According to PET-OMat-S (machine-learned potential), WSi5C6 in C222 has a formation energy from the elements of 0.05 eV per atom. At the optB88-vdW level, Li2Ba2ZrS5 in C2/m (remark: doubtful: it includes the strain energy of another functional's geometry) shows a formation energy from the elements of -1.99 eV per atom.